Calculated properties

At the r2SCAN meta-GGA level, pentlandite Co9S8 (+2.25% biaxial strain in the (001) plane) shows a D(E) averaged from about 0.4 eV below to about 0.4 eV above EF of 0.478 states/eV per atom.

According to PBE+D3(BJ), Mo1 S8 V1 W2 in P3m1 (at 1 GPa) has a D(E) averaged from about 0.4 eV below to about 0.4 eV above EF of 0.156 states/eV per atom, a spin polarization near the Fermi level of -23.05 % and a largest atomic spin magnetic moment of 0.689 Bohr magnetons.

At the DFT-LDA level, Li1 Ni1 O2 in Fddd shows a D(E) averaged from about 0.4 eV below to about 0.4 eV above EF of 0.508 states/eV per atom and a largest atomic spin magnetic moment of 0.656 Bohr magnetons.

At the PBE+D3(BJ) level, TaW3S8 in Cm (-1% biaxial strain in the (100) plane) (remark: doubtful) shows a D(E) averaged from about 0.4 eV below to about 0.4 eV above EF of 0.236 states/eV per atom.

At the DFT (PBEsol) level, C2 Ta1 Zr1 in Pmm2 (-0.75% biaxial strain in the (001) plane) shows a D(E) averaged from about 0.4 eV below to about 0.4 eV above EF of 0.273 states/eV per atom and a mean in-plane stress σ∥ (positive = tensile) of -4.756 GPa.

According to revPBE, ordered CuS0.5Se0.5 in P3m1 (-1% biaxial strain in the (100) plane) has a D(E) averaged from about 0.4 eV below to about 0.4 eV above EF of 0.349 states/eV per atom.

At the DFT (PBE) level, Hf4Ta2CN5 in P-3m1 shows a D(E) averaged from about 0.4 eV below to about 0.4 eV above EF of 0.236 states/eV per atom.

According to r2SCAN+D3(BJ), Al4 C4 Zr1 in P-3m1 (+1.5% shear strain between [11-20] and [0001]) has a D(E) averaged from about 0.4 eV below to about 0.4 eV above EF of 0.104 states/eV per atom.

According to DFT (PBE), C2 N4 Nb3 Ta3 in Pm (-1.5% biaxial strain in the (010) plane, other dimensions held) has a D(E) averaged from about 0.4 eV below to about 0.4 eV above EF of 0.237 states/eV per atom, an E_strained − E_unstrained of 11.94 meV atom⁻¹ and a mean in-plane stress σ∥ (positive = tensile) of -10.93 GPa.

At the LDA (VWN) level, Hf4SSe6Te in P3m1 shows a D(E) averaged from about 0.4 eV below to about 0.4 eV above EF of 0.156 states/eV per atom.

At the r2SCAN+rVV10 level, Ba3Fe2O5Te in P4/mmm shows a D(E) averaged from about 0.4 eV below to about 0.4 eV above EF of 0.306 states/eV per atom, a spin polarization near the Fermi level of -48.58 % and a largest atomic spin magnetic moment of 3.873 Bohr magnetons.

At the DFT (PBEsol) level, Cu3Te2Se in P-6m2 shows a D(E) averaged from about 0.4 eV below to about 0.4 eV above EF of 0.353 states/eV per atom.